[DFT-PBEsol] Gd3AlC (Pm-3m): min. optical phonon freq. at Γ (imag. as negative) = 56.26 cm^-1
[PBEsol+SOC] CuAu-I-type IrMn, +2.25% strain along [001], no Poisson relaxation: N(E) within ~0.4 eV of EF = 1.134 states/eV per atom, max. atomic spin moment ms = 2.674 μB, maximum absolute site-resolved orbital moment m_orb = 0.089 μB
[evGW0@r²SCAN] Cs2KIn2I5 (C2/m): calculated VBM–CBM gap = 3.88 eV
[r²SCAN+D3(BJ)] SrSb2Sc2O7 (R32): electron effective mass = 1.36 m_e
[PET-OMat-S (machine-learned potential)] NaLi2BrI2 (I4/mmm), at 2 GPa: volume = 25.2 A^3/atom
[DFT-HSE06] BaSrMg4Ag6 (P6/mmm): bulk modulus K = 43 GPa
[r²SCAN+D4+SOC] Cd4HgSSe4 (R3m): volume = 27.9 A^3/atom
[DFT-r2SCAN] SrMgPt2Ga4 (Amm2): N(E) within ~0.2 eV of EF = 0.304 states/eV per atom
[DFT-PBEsol] WSi2C3 (P3m1): elastic stiffness coefficient c33 = 492.7 GPa, elastic stiffness coefficient c44 = 97.96 GPa, ν_VRH = 0.257, aggregate compressional wave velocity VP = 7.735 km/s, speed of sound (shear waves, polycrystal) = 4.421 km/s, Debye characteristic temperature from elastic data = 655.0 K
[SevenNet-l3i5 (machine-learned potential)] CaCd4Se4Te (Cm): heat of formation = -0.74 eV atom⁻¹
[DFT-r2SCAN] C15 YIr2: N(E) within ~0.2 eV of EF = 0.627 states/eV per atom
[MS-PBEl] HfTiIr6 (Fm-3m): volume = 14.6 A^3/atom
[optB88-vdW] CaAg (Cmcm), at the lattice parameters of YAg: N(E) within ~0.2 eV of EF = 0.597 states/eV per atom, mean magnitude of the group velocity on the Fermi surface = 5.117 10⁵ m/s
[DFT (LDA)] Ir2CuAgAl4 (C222): N(E) within ~0.2 eV of EF = 0.083 states/eV per atom
[DFT-PBEsol] CuPN2 (I-42d) (remark: without LO-TO splitting): ω_max(Γ) = 976 cm^-1
[DFT-HSE06] RaSrBr4 (R-3m), biaxial ε∥ = +3%, (0001) plane: calculated VBM–CBM gap = 5.15 eV
[PBEsol+DMFT] Ni5Li (P4/mmm): largest long-lived d-shell local moment in the paramagnetic state = 0.322 μB, largest instantaneous d-electron local moment = 1.040 μB, quasiparticle mass enhancement = 2.264
[PET-OMat-S (machine-learned potential)] zinc aluminate spinel, uniaxially strained by -1.5% along [111]: E_strained − E_unstrained = 2.315 meV atom⁻¹, axial stress under uniaxial loading (tensile positive) = -5.042 GPa
[WC] Ru4Ni2AlIn5 (I4/mmm): N(E) within ~0.4 eV of EF = 0.745 states/eV per atom
[DFT-r2SCAN] Ca2PH (P-3m1) (remark: without LO-TO splitting): ω_max(Γ) = 564 cm^-1
[DFT-HSE06] CdHgZnS3 (Imm2): calculated direct gap Eg,dir = 1.686 eV
[DFT (LDA)] MgSc2Se4 (I-42m): bulk modulus K = 27 GPa
[DFT-HSE06] Sc2GaAlN4 (C2/m), P = 4 GPa: calculated VBM–CBM gap = 2.26 eV
[DFT-r2SCAN] Ru2NiAl3 (Cmmm): electron-phonon coupling strength λ = 0.116, average distance an electron travels between collisions at 300 K = 31.45 nm